DFT results

| crystal | space group | functional | bulk modulus [GPa] |
|---|---|---|---|
| Ti$_{4}$Au$_{5}$C$_{3}$ | P6$_{3}$/mmc, No. 194 | r2SCAN | 174 |
| TiRu$_{4}$Ga$_{5}$ | P4/nmm, No. 129 | r2SCAN | 196 |
| Zr$_{3}$TeO$_{8}$ | P1, No. 1 | r2SCAN | 165 |
| Ti2WSi6 | P6222 | r2SCAN | 179 |
| Ni$_{3}$CrO$_{4}$(SeO$_{4}$)$_{2}$ | P$\bar{1}$, No. 2 | r2SCAN+rVV10 | 92 |
| MgPd$_{4}$ | I4/m, No. 87 | r2SCAN | 151 |
| inverse Heusler Fe2CoSi | F-43m | r2SCAN | 216 |
| Mg$_{2}$TlSn$_{2}$As$_{5}$ | C2, No. 5 | r2SCAN | 51 |
| barium germanate | P2$_{1}$, No. 4 | r2SCAN | 60 |
| Pt$_{6}$InAl | P4/mmm, No. 123 | r2SCAN+rVV10 | 241 |
| Li$_{4}$Hg$_{2}$Al$_{2}$SiS$_{9}$ | C2, No. 5 | r2SCAN | 46 |
| ScMnB2 | Pnma | r2SCAN | 151 |
| Tl$_{2}$SnB$_{6}$O$_{12}$ | R$\bar{3}$, No. 148 | r2SCAN | 45 |
| CoPdPt$_{2}$ | P4/mmm, No. 123 | r2SCAN | 227 |
| HfNbC$_{2}$ | R$\bar{3}$m, No. 166 | r2SCAN | 280 |
| CaCuGa | Pnma, No. 62 | PBEsol | 64 |
| Mg$_{2}$Ti$_{3}$Fe$_{2}$ | I4/mmm, No. 139 | r2SCAN | 77 |
| NaCa$_{3}$Mn$_{4}$HSi$_{8}$O$_{23}$ | P1, No. 1 | r2SCAN+U | 95 |
| AlSi$_{2}$C$_{2}$N | Cmc2$_{1}$, No. 36 | r2SCAN+rVV10 | 222 |
| Sm$_{3}$AlO$_{6}$ | R$\bar{3}$, No. 148 | r2SCAN+rVV10 | 159 |
| La$_{2}$MgTe$_{3}$Se | Pnma, No. 62 | r2SCAN | 40 |
| ZnInO(PO$_{4}$) | Pnnm, No. 58 | r2SCAN+rVV10 | 87 |
| Dy$_{14}$In$_{2}$O$_{23}$(O$_{2}$) | P1, No. 1 | r2SCAN | 152 |
| TlUVO$_{6}$ | P2$_{1}$/c, No. 14 | r2SCAN | 40 |